Calculated properties

harmonic transition-state theory on rev-vdW-DF2 run on SiH3SiH2SiH2(ads) → SiH3SiH2(ads) + SiH2(ads) on TaSi2(10-12) with Si termination (remark: this method missed its lab check on barriers) finished: log₁₀ of the forward rate constant kf (s⁻¹) at 200 °C = 7.5, log₁₀ of the forward rate constant kf (s⁻¹) at 300 °C = 8.5, log₁₀ of the forward rate constant kf (s⁻¹) at 400 °C = 9.2, log10 of the reverse rate constant in s⁻¹ at 300 °C, per site at unit coverages = 2.7
harmonic transition-state theory on rev-vdW-DF2 run on the reaction SiHI2* → SiI2* + H* on Ni/Si-terminated NiSi(111) (remark: this method missed its lab check on barriers; the surface itself rearranges; no saddle, as the path falls straight to the products) finished: log₁₀ of the forward rate constant kf (s⁻¹) at 200 °C = 10.7, log₁₀ of the forward rate constant kf (s⁻¹) at 300 °C = 11.2, log₁₀ of the forward rate constant kf (s⁻¹) at 400 °C = 11.4
harmonic transition-state theory on rev-vdW-DF2 run on the reaction Al(CH3)3* → Al(CH3)2* + CH3* on Mo(111) (remark: this method missed its lab check on barriers) finished: log₁₀ of the forward rate constant kf (s⁻¹) at 200 °C = 8.2, log₁₀ of the forward rate constant kf (s⁻¹) at 300 °C = 9.0, log₁₀ of the forward rate constant kf (s⁻¹) at 400 °C = 9.6, log10 of the reverse rate constant in s⁻¹ at 300 °C, per site at unit coverages = 8.7, log10 γ at 300 °C, γ = reaction probability per gas-surface collision = 0.0
harmonic transition-state theory on r2SCAN+rVV10//rev-vdW-DF2 run on reaction RuO(PhEt)* → Ru(PhEt)* + O* on Ru(0001), PhEt: ethylbenzene (remark: the same calculation in rev-vdW-DF2 missed its lab check on barriers) finished: log₁₀ of the forward rate constant kf (s⁻¹) at 200 °C = 11.3, log₁₀ of the forward rate constant kf (s⁻¹) at 300 °C = 11.6, log₁₀ of the forward rate constant kf (s⁻¹) at 400 °C = 11.8, log10 of the reverse rate constant in s⁻¹ at 300 °C, per site at unit coverages = 5.7
harmonic transition-state theory on r2SCAN+rVV10//rev-vdW-DF2 run on Co(CO)3* → Co(CO)2* + CO* on Co/Si-terminated CoSi2(110) (remark: the same calculation in rev-vdW-DF2 missed its lab check on barriers) finished: log₁₀ of the forward rate constant kf (s⁻¹) at 200 °C = 8.4, log₁₀ of the forward rate constant kf (s⁻¹) at 300 °C = 9.2, log₁₀ of the forward rate constant kf (s⁻¹) at 400 °C = 9.8, log10 of the reverse rate constant in s⁻¹ at 300 °C, per site at unit coverages = 6.1
harmonic transition-state theory on rev-vdW-DF2 run on elementary step Al(C2H5)2* + IrF6* → Al(C2H5)2F* + IrF5* on Al/Ir-terminated IrAl(110) (remark: this method missed its lab check on barriers; the surface itself rearranges) finished: log10(kf/s⁻¹) at 200 °C, per site at unit coverages = 12.7, log10(kf/s⁻¹) at 300 °C, per site at unit coverages = 13.0, log10(kf/s⁻¹) at 400 °C, per site at unit coverages = 13.1
harmonic transition-state theory on optB88-vdW//rev-vdW-DF2 run on AlH3I* → AlH2I* + H* on Cu(111) (remark: the same calculation in rev-vdW-DF2 missed its lab check on barriers; a bond is so stretched that an adsorbate may be little more than its pieces; the path may not begin at the reactant's pose; the saddle is mainly another motion than the bond's breaking) finished: log₁₀ of the forward rate constant kf (s⁻¹) at 200 °C = 12.3, log₁₀ of the forward rate constant kf (s⁻¹) at 300 °C = 12.3, log₁₀ of the forward rate constant kf (s⁻¹) at 400 °C = 12.4
harmonic transition-state theory on rev-vdW-DF2 run on conversion of PtCl2(CO)2* + SiH3* into PtCl(CO)2* + SiH3Cl* on the Si-terminated PtSi(011) slab (bulk cell with b < a < c) (remark: this method missed its lab check on barriers; a pose with a barely broken bond is lower; the barrier may be far too high, as the path may not begin at the reactant's lowest pose; further bonds break past the saddle) finished: log10(kf/s⁻¹) at 200 °C, per site at unit coverages = 7.4, log10(kf/s⁻¹) at 300 °C, per site at unit coverages = 8.1, log10(kf/s⁻¹) at 400 °C, per site at unit coverages = 8.7
harmonic transition-state theory on optB88-vdW//rev-vdW-DF2 run on reaction SiCl* + H* → HCl* + Si* on Si-terminated hexagonal MoSi2(10-11) (remark: the same calculation in rev-vdW-DF2 missed its lab check on barriers) finished: log10(kf/s⁻¹) at 200 °C, per site at unit coverages = -5.8, log10(kf/s⁻¹) at 300 °C, per site at unit coverages = -2.4, log10(kf/s⁻¹) at 400 °C, per site at unit coverages = -0.1, log10 of the reverse rate constant in s⁻¹ at 300 °C, per site at unit coverages = 7.6
harmonic transition-state theory on optB88-vdW//rev-vdW-DF2 run on dissociation of adsorbed CH3C(CH3)CH3 into adsorbed CH3C(CH2)CH3 and adsorbed H on the Ru/Si-terminated (110) surface of CsCl-type RuSi (remark: the same calculation in rev-vdW-DF2 missed its lab check on barriers) finished: log₁₀ of the forward rate constant kf (s⁻¹) at 200 °C = 8.8, log₁₀ of the forward rate constant kf (s⁻¹) at 300 °C = 9.7, log₁₀ of the forward rate constant kf (s⁻¹) at 400 °C = 10.4, log10 of the reverse rate constant in s⁻¹ at 300 °C, per site at unit coverages = 9.5
harmonic transition-state theory on optB88-vdW//rev-vdW-DF2 run on the reaction cyclo[CH(O)CHCH2CH2CHCH]* + O* → cyclo[CH(O)CHCH2CHCHCH]* + OH* on Ir(211) (remark: the same calculation in rev-vdW-DF2 missed its lab check on barriers) finished: log10(kf/s⁻¹) at 200 °C, per site at unit coverages = -1.7, log10(kf/s⁻¹) at 300 °C, per site at unit coverages = 0.8, log10(kf/s⁻¹) at 400 °C, per site at unit coverages = 2.6, log10 of the reverse rate constant in s⁻¹ at 300 °C, per site at unit coverages = -2.7
harmonic transition-state theory on r2SCAN+rVV10//rev-vdW-DF2 run on the reaction CH3C(CH2)N* + O* → CH3C(CH)N* + OH* on W(110) (remark: the same calculation in rev-vdW-DF2 missed its lab check on barriers) finished: log10(kf/s⁻¹) at 200 °C, per site at unit coverages = -0.2, log10(kf/s⁻¹) at 300 °C, per site at unit coverages = 2.1, log10(kf/s⁻¹) at 400 °C, per site at unit coverages = 3.8, log10 of the reverse rate constant in s⁻¹ at 300 °C, per site at unit coverages = 8.6
harmonic transition-state theory on optB88-vdW//rev-vdW-DF2 run on H loss from NH3* to give NH2* and H* on the N-terminated (10-11) facet of epsilon-TaN (remark: the same calculation in rev-vdW-DF2 missed its lab check on barriers) finished: log₁₀ of the forward rate constant kf (s⁻¹) at 200 °C = 4.7, log₁₀ of the forward rate constant kf (s⁻¹) at 300 °C = 6.0, log₁₀ of the forward rate constant kf (s⁻¹) at 400 °C = 6.9, log10 of the reverse rate constant in s⁻¹ at 300 °C, per site at unit coverages = -5.1, log10 γ at 300 °C, γ = reaction probability per gas-surface collision = 0.0
harmonic transition-state theory on RPBE//rev-vdW-DF2 run on HCO* → CH* + O* on Rh(111) finished: log₁₀ of the forward rate constant kf (s⁻¹) at 200 °C = -1.5, log₁₀ of the forward rate constant kf (s⁻¹) at 300 °C = 1.0, log₁₀ of the forward rate constant kf (s⁻¹) at 400 °C = 2.8, log10 of the reverse rate constant in s⁻¹ at 300 °C, per site at unit coverages = -1.3
harmonic transition-state theory on r2SCAN+rVV10//rev-vdW-DF2 run on the reaction MoNI2* → MoI2* + N* on Mo/N-terminated β-Mo2N(001) (remark: the same calculation in rev-vdW-DF2 missed its lab check on barriers; only an estimate, as no saddle converged) finished: log₁₀ of the forward rate constant kf (s⁻¹) at 200 °C = -0.6, log₁₀ of the forward rate constant kf (s⁻¹) at 300 °C = 1.5, log₁₀ of the forward rate constant kf (s⁻¹) at 400 °C = 3.1
harmonic transition-state theory on rev-vdW-DF2 run on surface decomposition of CH3CH2CH2CH2* to CH3CH2CH2CH* + H* on the Al termination of θ-CuAl2(001) (remark: this method missed its lab check on barriers) finished: log₁₀ of the forward rate constant kf (s⁻¹) at 200 °C = -1.3, log₁₀ of the forward rate constant kf (s⁻¹) at 300 °C = 1.3, log₁₀ of the forward rate constant kf (s⁻¹) at 400 °C = 3.1, log10 of the reverse rate constant in s⁻¹ at 300 °C, per site at unit coverages = 0.7
harmonic transition-state theory on rev-vdW-DF2 run on loss of one H atom from adsorbed CH2NH to the N/Ti-terminated TiN(100) surface, leaving CH2N* and H* (remark: this method missed its lab check on barriers) finished: log₁₀ of the forward rate constant kf (s⁻¹) at 200 °C = 2.5, log₁₀ of the forward rate constant kf (s⁻¹) at 300 °C = 4.3, log₁₀ of the forward rate constant kf (s⁻¹) at 400 °C = 5.6, log10 of the reverse rate constant in s⁻¹ at 300 °C, per site at unit coverages = 8.6, log10 γ at 300 °C, γ = reaction probability per gas-surface collision = -3.4
harmonic transition-state theory on rev-vdW-DF2 run on loss of one H atom from adsorbed CH3CH(CH3)NC(CH3)NC(CH3)CH3 to the Al/Ni-terminated NiAl(110) surface, leaving CH3CH(CH3)NC(CH3)NC(CH2)CH3* and H* (remark: this method missed its lab check on barriers) finished: log₁₀ of the forward rate constant kf (s⁻¹) at 200 °C = 6.3, log₁₀ of the forward rate constant kf (s⁻¹) at 300 °C = 7.5, log₁₀ of the forward rate constant kf (s⁻¹) at 400 °C = 8.3, log10 of the reverse rate constant in s⁻¹ at 300 °C, per site at unit coverages = 5.0, log10 γ at 300 °C, γ = reaction probability per gas-surface collision = 0.0
harmonic transition-state theory on r2SCAN+rVV10//rev-vdW-DF2 run on dissociation of adsorbed PH3 into PH2* and H* on Si-terminated Mo3Si(110) (remark: the same calculation in rev-vdW-DF2 missed its lab check on barriers) finished: log₁₀ of the forward rate constant kf (s⁻¹) at 200 °C = 8.3, log₁₀ of the forward rate constant kf (s⁻¹) at 300 °C = 9.0, log₁₀ of the forward rate constant kf (s⁻¹) at 400 °C = 9.5, log10 of the reverse rate constant in s⁻¹ at 300 °C, per site at unit coverages = 10.9, log10 γ at 300 °C, γ = reaction probability per gas-surface collision = 0.0
harmonic transition-state theory on r2SCAN+rVV10//rev-vdW-DF2 run on surface reaction SiClN(C(CH3)(NCH(CH3)2))(CH(CH3)2)(ads) → iPr-amd(ads) + SiCl(ads) on NiSi2(111) with Si termination, iPr-amd: N,N'-diisopropylacetamidinate (remark: the same calculation in rev-vdW-DF2 missed its lab check on barriers; the barrier may be too low, as DFT didn't follow the whole path) finished: log₁₀ of the forward rate constant kf (s⁻¹) at 200 °C = 4.5, log₁₀ of the forward rate constant kf (s⁻¹) at 300 °C = 6.0, log₁₀ of the forward rate constant kf (s⁻¹) at 400 °C = 7.1, log10 of the reverse rate constant in s⁻¹ at 300 °C, per site at unit coverages = 5.8
harmonic transition-state theory on rev-vdW-DF2 run on the reaction Si2H6* → 2 SiH3* on Si/Ti-terminated C54-TiSi2(131) (axes a < b < c) (remark: this method missed its lab check on barriers) finished: log₁₀ of the forward rate constant kf (s⁻¹) at 200 °C = 5.8, log₁₀ of the forward rate constant kf (s⁻¹) at 300 °C = 6.9, log₁₀ of the forward rate constant kf (s⁻¹) at 400 °C = 7.7, log10 of the reverse rate constant in s⁻¹ at 300 °C, per site at unit coverages = -3.1, log10 γ at 300 °C, γ = reaction probability per gas-surface collision = 0.0
harmonic transition-state theory on r2SCAN+rVV10//rev-vdW-DF2 run on CH3C(C)CH2(ads) → CH3CC(ads) + CH2(ads) on Al3Ta(110) with Al termination (remark: the same calculation in rev-vdW-DF2 missed its lab check on barriers) finished: log₁₀ of the forward rate constant kf (s⁻¹) at 200 °C = 1.6, log₁₀ of the forward rate constant kf (s⁻¹) at 300 °C = 3.7, log₁₀ of the forward rate constant kf (s⁻¹) at 400 °C = 5.2, log10 of the reverse rate constant in s⁻¹ at 300 °C, per site at unit coverages = 6.5
harmonic transition-state theory on RPBE//rev-vdW-DF2 run on loss of one Cl atom from adsorbed Al(C2H5)2Cl to the Al/Rh-terminated RhAl(110) surface, leaving Al(C2H5)2* and Cl* finished: log₁₀ of the forward rate constant kf (s⁻¹) at 200 °C = 12.6, log₁₀ of the forward rate constant kf (s⁻¹) at 300 °C = 12.9, log₁₀ of the forward rate constant kf (s⁻¹) at 400 °C = 13.0, log10 of the reverse rate constant in s⁻¹ at 300 °C, per site at unit coverages = 13.1, log10 γ at 300 °C, γ = reaction probability per gas-surface collision = -2.4
harmonic transition-state theory on optB88-vdW//rev-vdW-DF2 run on reaction Sc(Me-amd)* → Sc* + Me-amd* on Al/Sc-terminated Al3Sc(111), Me-amd: N,N'-dimethylacetamidinate (remark: the same calculation in rev-vdW-DF2 missed its lab check on barriers) finished: log₁₀ of the forward rate constant kf (s⁻¹) at 200 °C = -6.7, log₁₀ of the forward rate constant kf (s⁻¹) at 300 °C = -3.5, log₁₀ of the forward rate constant kf (s⁻¹) at 400 °C = -1.3, log10 of the reverse rate constant in s⁻¹ at 300 °C, per site at unit coverages = 6.9
harmonic transition-state theory on rev-vdW-DF2 run on reaction (Cp)* → CHCHCHCHCH* on Ni-terminated δ-Ni2Si(100) (axes b < a < c) (remark: this method missed its lab check on barriers) finished: log₁₀ of the forward rate constant kf (s⁻¹) at 200 °C = 1.0, log₁₀ of the forward rate constant kf (s⁻¹) at 300 °C = 2.9, log₁₀ of the forward rate constant kf (s⁻¹) at 400 °C = 4.3, log10 of the reverse rate constant in s⁻¹ at 300 °C = 11.1
harmonic transition-state theory on optB88-vdW//rev-vdW-DF2 run on reaction Al(CH3CH(CH2)CH3)(Cp)* → Al(CH3CH(CH2)CH3)* + (Cp)* on Al-terminated Al3Ti(110) (remark: the same calculation in rev-vdW-DF2 missed its lab check on barriers; the saddle has no imaginary mode on a rigid slab) finished: log₁₀ of the forward rate constant kf (s⁻¹) at 200 °C = 10.2, log₁₀ of the forward rate constant kf (s⁻¹) at 300 °C = 10.6, log₁₀ of the forward rate constant kf (s⁻¹) at 400 °C = 10.9, log10 of the reverse rate constant in s⁻¹ at 300 °C, per site at unit coverages = 9.2